DFT results

KGeNO (Pmmn, #59)
functional: MACE-MPA-0 (machine-learned potential)
volume per atom: 13.3 Å³ per atom

Fe4Ag5 (I4/mmm, #139), fixed Fe4Pt5 cell
functional: MACE-MPA-0 (machine-learned potential)
remark: without LO-TO splitting
highest Γ-point phonon frequency: 202 cm-1

Ta2InC (R3m, #160)
functional: r2SCAN+rVV10
density of states within about 0.2 eV of the Fermi energy: 0.377 states/eV per atom
average Fermi velocity: 5.265 10⁵ m/s

LaCoIrGe2 (I-4m2)
functional: r²SCAN
ρ(300 K): 18.7 micro-ohm cm

Y2PtAg (P4/mmm, #123)
functional: PET-OMat-S (machine-learned potential)
ΔHf: -0.79 eV atom⁻¹

SrCaMg4Si2Sn2 (Amm2)
functional: BEEF-vdW
density of states within about 0.2 eV of the Fermi energy: 0.348 states/eV per atom

Ta3MoZn2C2 (P3m1, #156)
functional: r²SCAN
ΔHf: -0.37 eV atom⁻¹

Ba2In2O5 (P4/mmm, #123)
functional: MACE-MPA-0 (machine-learned potential)
lowest q = 0 optical phonon frequency ν_opt (minus sign if imaginary): 38.59 cm-1

CuCd2GaS4 (I-4, #82)
functional: GGA-PBEsol
lowest q = 0 optical phonon frequency ν_opt (minus sign if imaginary): 60.39 cm-1

AuCuHgSnS4 (I-4, #82)
functional: HSE06
volume per atom: 22.8 Å³ per atom

LiCdPTe4 (I-4, #82)
functional: PET-OMat-S (machine-learned potential)
volume per atom: 35.4 Å³ per atom

CaSn2Br6 (R-3m, #166), fixed CaPb2Br6 cell
functional: rVV10
remark: without LO-TO splitting
highest Γ-point phonon frequency: 214 cm-1